| crystal | space group | system | theory | remark | result | measured |
|---|---|---|---|---|---|---|
| Pd2TeSe6 | P-31m | Ni_Pd, site fraction 1/6 | TM | - | density of states within about 0.4 eV of the Fermi energy 0.495 states/eV per atom | - |
| Nb2ZrHfN4 | P-1 | O_N (next to 1 Hf, 3 Nb and 2 Zr), site fraction 1/16 | DFT-HSE06 | - | density of states within about 0.4 eV of the Fermi energy 0.171 states/eV per atom | - |
| (100)-oriented In2ZnLaMg surface | I-4m2 | film 6.7 angstroms in thickness | r2SCAN+rVV10 | - | specific surface energy 1.16 J/m² | - |
| (101)-oriented anatase TiO2 surface | I41/amd | film 3.5 angstroms in thickness | Buckingham (force field) | - | specific surface energy 1.39 J/m² | TiO2 (anatase, I41/amd): mean surface energy = 0.7 J/m² |
| Mo3Co2NiSi3 | P3m1 | - | MS-B86bl | - | density of states within about 0.2 eV of the Fermi energy 0.596 states/eV per atom | - |
| Ga2ZnBa8 | P-1 | neutral v_Ga, 33-atom simulation cell | DFT-r2SCAN | - | mean radial displacement of the defect's first coordination shell (positive outward) 0.085 Å; maximum change in position of a host atom 0.380 Å | - |
| GeSeTe | I212121 | - | PET-MAD-S 1.6 (machine-learned potential) | - | K0 18 GPa | - |
| (100)-oriented Ga3In2Sb5 surface | I-4m2 | film 8.9 angstroms in thickness | PBEsol+D3 | - | calculated band gap 0.56 eV | bulk Ga0.6In0.4Sb (alloy, F-43m): band gap = 0.4 eV (polycrystal, 300 K, electrical and optical) |
| (110)-oriented Ni2Nb3 surface | I4/mmm | film 4.5 angstroms in thickness | OFR2 | doubtful: it includes the strain energy of another functional's geometry | specific surface energy 2.16 J/m² | - |
| NbTa4Hf3C8 | Cm | O_C (site 2 of 8), site fraction 1/24 | DFT-HSE06 | - | substitution energy -3.36 eV | - |
| RhNiF6 | R-3 | - | DFT-r2SCAN | - | a-axis length 4.916 Å; unit-cell parameter c 13.47 Å; mass per unit volume 4.869 g cm⁻³; average nearest-neighbor distance 1.932 Å; minimum distance between any two atoms 1.927 Å | - |
| LaCN2F | Cmcm | - | DFT-HSE06 | - | calculated min. direct gap 3.974 eV | - |
| Sc5SeS5 | P-1 | (010) surface, 5.5 Å film | WC | doubtful: it includes the strain energy of another functional's geometry | specific surface energy 1.70 J/m² | - |
| AlN | F-43m | Co substituting for Al, 6.25% Co | DFT-HSE06 | - | calculated largest spacing between adjacent energy levels near the Fermi level 1.539 eV; calculated electronic gap between occupied and empty levels 1.372 eV; total magnetic moment per cell 4 μ_B; max. atomic spin moment ms 2.918 μ_B | undoped AlN (zincblende, F-43m): band gap = 5.34 eV |
| Ga2In4PAs5 | C2 | Ti_In (next to 3 As and 1 P), site fraction 1/12 | r2SCAN+rVV10 | - | substitution energy 0.00 eV | - |
| Cu5Pd2Rh | I4/mmm | - | DFT-PBEsol | - | density of states within about 0.2 eV of the Fermi energy 0.922 states/eV per atom; Hill shear modulus 47.98 GPa; Hill-averaged Young's modulus 132.7 GPa; elastic constant C11 235.5 GPa; elastic constant C12 151.8 GPa; elastic constant C13 182.8 GPa | - |
| Pd4Cr | I4/m | - | DFT-HSE06 | not the ground state | density of states within about 0.4 eV of the Fermi energy 0.592 states/eV per atom; spin polarization near the Fermi level 49.99 %; max. atomic spin moment ms 3.673 μ_B | - |
| Ta3Nb3AsP5 | P1 | - | DFT (LDA) | - | calculated electronic gap between occupied and empty levels 0.000 eV | - |
| PtPbBi6I12 | R-3 | Br substituting for I (3-fold site), 1 in 24 | r2SCAN+D3(BJ) | - | a-axis length 15.98 Å; unit-cell parameter c 11.02 Å; mean dopant-site bond length (CN = 3) 3.055 Å; atomic volume change ΔΩ/Ω0 -0.452 % | - |
| (11-20)-oriented CoFe5Mn2 surface | R3m | film 4.8 angstroms in thickness | DFT-PBEsol | doubtful | density of states within about 0.2 eV of the Fermi energy 1.155 states/eV per atom; spin polarization near the Fermi level -27.21 %; max. atomic spin moment ms 3.366 μ_B | - |
| wolframite WNiO4 | - | Fe_Ni, site fraction 1/4 | DFT-HSE06 | - | calculated electronic gap between occupied and empty levels 1.181 eV; total magnetic moment per cell 10 μ_B; max. atomic spin moment ms 3.635 μ_B | - |
| Zn2Pb3S5 | Cm | neutral v_Pb (site 3 of 3), 30-atom simulation cell | DFT-PBEsol | - | calculated largest spacing between adjacent energy levels near the Fermi level 1.078 eV; calculated electronic gap between occupied and empty levels 0.000 eV | - |
| (001)-oriented CrSbS3 surface | Pnma | film 18.8 angstroms in thickness | r2SCAN+rVV10 | - | total magnetic moment per atom 0.60 Bohr magnetons per atom | - |
| Cd4OS3 | Pmn21 | - | DFT-PBEsol | - | ΔHf -0.71 eV atom⁻¹ | - |
| (101)-oriented Cu2Ba3O6 surface | I4/mmm | film 3.8 angstroms in thickness | vdW-DF-cx | - | density of states within about 0.2 eV of the Fermi energy 0.864 states/eV per atom | - |
| Hf5C4N | C2/m | - | DFT-PBEsol | - | ΔHf -1.22 eV atom⁻¹ | - |
| CuPtZr4 | - | (100)-oriented film, ≈10 Å thick, Zr → Hf substitution at the outermost Zr sites | DFT-PBEsol | - | average nearest-neighbor distance 2.692 Å; out-of-plane distance between the outermost atoms 8.060 Å; distance from a substituted site to the nearest host atom in the film 2.628 Å | - |
| SnSi3C | R3m | - | HSE03 | - | density of states within about 0.4 eV of the Fermi energy 0.118 states/eV per atom | - |
| Cu4Ni | I4/mmm | - | PET-OMat-S (machine-learned potential) | - | K0 155 GPa | - |
| 6H-SiC | P63mc | Mo substituting for Si (site 1 of 3), 16.7% Mo | GFN1-xTB (tight binding) | - | calculated electronic gap between occupied and empty levels 0.000 eV | - |
| MoMgF5 | C2/c | neutral v_Mg, 28-atom simulation cell | DFT-r2SCAN | not the ground state | total magnetic moment per cell 10 μ_B; max. atomic spin moment ms 1.650 μ_B | - |
| CuAgHf2 | P4mm | Ni_Ag, site fraction 1/8 | DFT-HSE06 | - | density of states within about 0.4 eV of the Fermi energy 0.429 states/eV per atom | - |